formula  symmetry  system  method  result  experiment
bismuth sulphide  Pccn  -  r2SCAN meta-GGA  crystallographic density Dx 5.840 g/cm3; nearest-neighbor distance averaged over all atoms 2.596 Å; length of lattice vector a 5.615 Å; cell parameter along the b axis 15.75 Å; lattice constant c 6.612 Å; average first-shell bond length around the S site 2.982 Å  Bi2S3 (bismuthinite, Pnma): density = 6.78 g/cm³ (natural mineral)
Mn-Fe-Pt-Ni compound Mn4FePtNi4  P4mm  -  HISS  average volume per atom 13.4 Å³/atom  -
vacancy-ordered double perovskite Rb2SeBr6  Fm-3m  +1.2% axial strain in the [111] direction  r2SCAN meta-GGA  strain-induced change in total energy 0.292 meV per atom; σ_uniaxial (tensile > 0) 0.267 GPa  -
thallium nickel indium fluoride TlNiInF6  P312  -  optB88-vdW  net spin moment 0.22 μ_B/atom  -
monoclinic Ga2S3  Cc  -  HSE06 hybrid DFT  calculated Eg^dir 2.984 eV; directional harmonic mean hole mass ⟨1/mh*⟩⁻¹ 0.895 m0  optical gap = 3.44 eV (α, monoclinic)
Ca4Ti3O10  I4/mmm  -  DFT (PBEsol)  effective mass of electrons 0.56 m0  -
MgLa2Co2  Cmmm  -1.2% uniaxial strain along [001]  DFT (PBEsol)  net spin moment 0.27 μ_B/atom  -
vanadium molybdenum selenide V2MoSe8  Cmm2  -  PET-OMAD-S (machine-learned potential)  lowest Γ-point phonon frequency excluding acoustic modes (imaginary reported as negative) -71.94 1/cm  -
uranium cobalt phosphide UCoP2  P4/nmm  +3% strain along [001], no Poisson relaxation  DFT-LDA  net spin moment 0.34 μ_B/atom  -
RbPbBi  P63mc  +2% biaxial strain in the (11-20) plane  r2SCAN meta-GGA  strain-induced change in total energy 3.360 meV per atom; average in-plane stress (σxx + σyy)/2 (tensile > 0) 0.631 GPa  -
Cu2VSeS3  Cm  -  DFT-LDA  density of states within about 0.2 eV of the Fermi energy 0.681 states/eV per atom  -
Mn6GaGe  P4/mmm  -1% biaxial strain in the (100) plane  HSEsol  density of states within about 0.2 eV of the Fermi energy 0.352 states/eV per atom; spin polarization P close to the Fermi level 20.83 %; highest spin moment of any atom 4.411 μ_B  -
tungsten boride W2B3  Cmcm  at the lattice parameters of Cr2B3  DFT (PBEsol)  bulk modulus B 729 GPa  -
carbon dioxide  P4_2/mnm  -  rMS-RPBEl  effective mass of electrons 0.77 m0  -
Ru3CoAgAl4  Fmm2  +2.4% biaxial strain in the (001) plane  r2SCAN meta-GGA  spin polarization P close to the Fermi level -9.98 %; highest spin moment of any atom 2.111 μ_B; strain-induced change in total energy 10.01 meV per atom; average in-plane stress (σxx + σyy)/2 (tensile > 0) 4.883 GPa  -
sodium metaniobate  P4mm  [001], [110] shear strain component = +5.4%  RS-DDH  calculated bandgap 3.78 eV  unstrained NaNbO3 (Pbcm): band gap = 3.4 eV (photoconductivity)